Calculated properties

MnGaB in C2/m / r²SCAN / volume: 12.1 Å³ per atom